We ran rev-vdW-DF2 on Ge8 S1 Se7 (Pm, #6) (+1.5% biaxial strain parallel to (001)) and found that its volume per atom is 23.7 Å³/atom.
We ran WC on Se1 Te1 Zn2 (R3m, #160) and found that its Debye characteristic temperature from elastic data is 231.4 K.
We ran DFT-HSE06 on TaSbO5 (Cmcm) and found that its calculated band gap is 2.69 eV.
When Ge3Si5 (P3m1) (-1% biaxial strain in the (0001) plane) is calculated with DFT-PBEsol (remark: without LO-TO splitting), the highest Γ-point phonon frequency is 493 1/cm.